Calculations on Ba2Si3 (Cmcm) with DFT-HSE06 (remark: doubtful: it includes the strain energy of another functional's geometry) yield a formation energy per atom of -0.41 eV per atom. With PET-OMat-S (machine-learned potential), we obtain for ordered Hf1.5Zr0.5Ni2GaSb (C2, #5) a formation energy per atom of -0.66 eV per atom. Calculations on Mn2Ni2PdCu (I4/mmm, #139) with N12 (remark: doubtful: it includes the strain energy of another functional's geometry) yield a formation energy per atom of 0.02 eV per atom. With optPBE-vdW, we obtain for Ti8Ni2CuAg (I4/mmm, #139) a formation energy per atom of -0.20 eV per atom. With SevenNet-0 (machine-learned potential), we obtain for MgYbGa4 (P-6m2) a formation energy per atom of -0.39 eV per atom. With DFT-PBEsol, we obtain for Mg2Cd4Se2S3Te (Cm) a formation energy per atom of -0.76 eV per atom. Calculations on ZrSnS2Te2 (Pm, #6) with MACE-MPA-0 (machine-learned potential) (remark: doubtful: it includes the strain energy of another functional's geometry) yield a formation energy per atom of -0.70 eV per atom. Calculations on AlInGa6Te6S2 (Cm) with rev-vdW-DF2 yield a formation energy per atom of -0.42 eV per atom. Calculations on CuGa3AsPTe2 (I212121, #24) with DFT-HSE06 yield a formation energy per atom of -0.43 eV per atom. Calculations on CsLiCdTe2 (I-4m2, #119) with r2SCAN+SOC (remark: doubtful: it includes the strain energy of another functional's geometry) yield a formation energy per atom of -1.07 eV per atom. With DFT-HSE06, we obtain for ordered InP0.625As0.375 (Cm, #8) a formation energy per atom of -0.34 eV per atom. With DFT-PBEsol, we obtain for ordered MgHf0.25Zr0.75Ni2 (I4/mmm, #139) a formation energy per atom of -0.27 eV per atom. With PET-OMat-S (machine-learned potential), we obtain for Cr2Pd3Pt5 (Pm, #6) (remark: not the ground state) a formation energy per atom of -0.14 eV per atom. Calculations on InBiSe2 (R3m, #160) with DFT-r2SCAN yield a formation energy per atom of -0.41 eV per atom. With DFT-r2SCAN, we obtain for ordered Hg0.25Zn0.75Te (Cm, #8) a formation energy per atom of -0.46 eV per atom. Calculations on Ti3V3Pt2 (R32, #155) with DFT-PBEsol yield a formation energy per atom of -0.59 eV per atom. Calculations on La4B2O5 (C2/m) with SevenNet-l3i5 (machine-learned potential) yield a formation energy per atom of -2.49 eV per atom. Calculations on full-Heusler ScPd2Sn with DFT-r2SCAN yield a formation energy per atom of -0.90 eV per atom. With DFT-r2SCAN, we obtain for MgHfZn2 (Fm-3m) a formation energy per atom of -0.15 eV per atom. Calculations on La3Rh2In2Ga (Amm2, #38) with DFT-r2SCAN yield a formation energy per atom of -0.71 eV per atom. With SCAN, we obtain for Sr4TaSbN2O6 (Amm2, #38) (remark: doubtful: it includes the strain energy of another functional's geometry) a formation energy per atom of -2.46 eV per atom. With r2SCAN+D3(BJ), we obtain for PH4I (P4/nmm, #129) a formation energy per atom of -0.21 eV per atom. Experiment gives PH4I (P4/nmm) a formation enthalpy of -70 kJ/mol (298 K, relative to white phosphorus). With PET-OMat-S (machine-learned potential), we obtain for PdBiSe (P213) a formation energy per atom of -0.35 eV per atom. Calculations on FePt2Zn (P4/mmm, #123) with DFT (LDA) (remark: doubtful: it includes the strain energy of another functional's geometry) yield a formation energy per atom of -0.35 eV per atom.